When rhombohedral gallium oxide Ga2O3 [R-3m] is calculated with G0W0 from r²SCAN, the theoretical band gap by G0W0 is 3.15 eV. Experimentally, Ga2O3 (monoclinic, C2/m) has a band gap of 4.9 eV.